Hf3InN (Pmmm) | SCAN | mean density of states in a window of roughly ±0.2 eV centred on EF: 0.595 states/eV per atom
orthorhombic tantalum rhodium boride (TaRh2B4) (Immm), -0.75% strain applied along the [001] axis | r²SCAN | mean density of states in a window of roughly ±0.2 eV centred on EF: 0.208 states/eV per atom | strain energy Es: 0.776 meV per atom | uniaxial tensile stress (negative in compression): -3.543 GPa